compound & space group & functional & energy of formation [eV per atom] \\
\hline
GeTiCSn & P3m1, no. 156 & PBE & 0.47 \\
Sc$_{4}$ZnPb & P-6m2, no. 187 & SevenNet-0 (machine-learned potential) & -0.31 \\